Calculated properties

formula & symmetry & system & method & remark & result \\
\hline
HfAuCu4 & F-43m & Nb replacing Hf, site fraction 1/4 & AM05 & - & density of states within about 0.4 eV of the Fermi level 0.442 states/eV per atom \\
Rb2CoS2 & Ibam & Cs replacing Rb, site fraction 1/12 & GW (G0W0 from r2SCAN) & not the ground state & computed widest gap near the Fermi level 2.469 eV; computed gap between filled and empty levels 2.469 eV \\
Ca3Ir2Zn3 & Cmcm & - & r2SCAN meta-GGA & - & computed band gap 0.00 eV \\
Rb4AuICl2 & P2/m & O replacing Cl (site 2 of 2), site fraction 1/8 & DFT (PBEsol) & - & substitution energy 3.25 eV \\